Calculated properties

Task: estimate the HSEsol result for BaMgPoTe (I212121).
Answer: calculated band gap 1.9 eV